DFT results

| Crystal | Space group | Theory | Distance to the next valence band [eV] |
|---|---|---|---|
| LiTbTe2 | P-3m1 | r2SCAN+rVV10 | 0.00 |
| antifluorite Rb2S | Fm-3m | r2SCAN+rVV10 | 0.00 |
| C21H13NOS2 | P-1 | r2SCAN+rVV10 | 0.20 |
| K2CeHo2S6 | C2/m | r2SCAN+rVV10 | 0.00 |